First-principles data

the reaction MoO2I2* → MoOI2* + O* on Mo(321) precovered with 5.4 Si per nm², 1.11 nm² cell / rev-vdW-DF2 / TS Mo···O distance (bond cleavage) 2.63 Å / imaginary frequency of the transition state (magnitude, rigid slab) 76 cm-1 / net adsorbate charge at the transition state from Bader analysis -3.00 e / ZPE(TS) − ZPE(reactant state) -0.01 eV
MoO$_{2}$Br$_{2}$(a) → MoOBr$_{2}$(a) + O(a) on Si-terminated t-MoSi$_{2}$(112) predosed to a coverage of 7.3 H atoms/nm², surface cell area 1.24 nm² / rev-vdW-DF2 (remark: the surface itself rearranges; the layer rearranges into a higher form than its reference, and a lower one may exist) / TS Mo···O distance (bond cleavage) 2.72 Å / imaginary frequency of the transition state (magnitude, rigid slab) 183 cm-1 / net adsorbate charge at the transition state from Bader analysis -3.06 e / ZPE(TS) − ZPE(reactant state) -0.02 eV